Compound & Symmetry & Method & Width of the energy window where the principal components of Re ε differ in sign [eV] & Chroma √(a*² + b*²) & L* & a* (redness/greenness) & b* & Lowest of the three principal plasma energies [eV] \\
\hline
LiTi6N7 & R-3 & r2SCAN & 0.00 & 29 & 59 & 27 & 13 & 4.34 \\
Ti$_8$C$_3$N$_5$ & R-3m & r2SCAN & 0.00 & 7 & 59 & 5 & -5 & 5.84 \\
A15 Mo$_3$Pt & Pm-3n & r2SCAN & 0.00 & 2 & 87 & -1 & 2 & 4.78 \\
Li$_4$In$_{11}$Sb & I4/mmm & r2SCAN+rVV10 & 0.00 & 1 & 94 & 0.00 & 1 & 6.39 \\